Computed values

When monoclinic VSnPtTe6 (Cm) is calculated with MACE-MPA-0 (machine-learned potential), the G_VRH is 11.87 GPa, the aggregate Young's modulus Y (VRH) is 32.18 GPa, the Poisson's ratio (Hill) is 0.356, the longitudinal sound velocity v_l (polycrystalline) is 2.683 km/s, the S-wave velocity of the polycrystalline material is 1.270 km/s and the Debye temperature from elastic constants is 139.5 K.
When orthorhombic Hf3TiPt6 (Amm2) is calculated with PET-OMat-S (machine-learned potential), the cell volume per atom is 17.4 Å³ per atom.
We ran r2SCAN+D3(BJ) on PbH3BrClF (Pnma) (at 2 GPa) and found that its harmonic mean of the directional hole effective masses is 1.699 m0.
We ran HSE06 on tetragonal Pb5S2SeTe2 (I4mm) (at 2 GPa) and found that its calculated minimum vertical band gap is 0.675 eV.
We ran MACE-MPA-0 (machine-learned potential) on orthorhombic Ta7Mo (Pmmm) (remark: without LO-TO splitting) and found that its maximum zone-center phonon frequency (no LO-TO splitting) is 174 cm-1.
We ran rVV10 on trigonal WPtS3Se (P3m1) and found that its heat of formation is -0.41 eV atom⁻¹.
Experimentally, AlAsO4 (P3121) has a formation enthalpy of -1431.1 kJ/mol (298.15 K). We ran MACE-MPA-0 (machine-learned potential) on monoclinic AlAsO4 (C2) and found that its heat of formation is -2.01 eV atom⁻¹.
We ran HSE06@PBE on monoclinic Hf2MoWO10 (Pm) (+0.5% biaxial strain in the (001) plane) and found that its calculated E_gap is 2.62 eV.
We ran Stillinger-Weber (force field) on Cd6S2Se3Te (Pm) (-1.6% uniaxial strain along [001]) and found that its cell volume per atom is 27.4 Å³ per atom.
We ran r2SCAN on hexagonal KTiCl3 (P63/mmc) and found that its calculated E_gap is 0.00 eV.
We ran HSE06+D3 on monoclinic C24H14N2O2S2 (P21/c) (remark: doubtful) and found that its harmonic mean of the directional hole effective masses is 4.097 m0.
When hexagonal CaAuSb (P63mc) (+0.8% biaxial strain in the (10-10) plane) is calculated with r2SCAN (remark: doubtful: the k-mesh, or the interpolation on it, may be too coarse), the near-Fermi-level density of states (DOS, window half-width ≈ 0.2 eV) is 0.052 states/eV per atom.